Calculated properties

DFT-HSE06 predicts that tetragonal Nd8Ti8O19Se9 (P4/mmm) (remark: 4f levels left out) has a theoretical minimum direct band gap of 1.28 eV.
DFT-HSE06 predicts that hexagonal CsBaBi (P6_3/mmc) has a theoretical minimum direct band gap of 0.93 eV.